Simulation summary

Bi<sub>3</sub>P (Cm) was studied in PBE, where its mean distance from the P site to its 3 nearest neighbours equals 2.767 Å. SiGe5P8 (Pm) was studied in PBEsol, where its mean distance from the P site to its 3 nearest neighbours equals 2.333 Å.